First-principles data

PBEsol+D3(BJ) run on H2InI3Br2 [No. 1] finished: mixing enthalpy with respect to P1 H2InI5 and P1 H2InBr5 = 11.94 meV atom⁻¹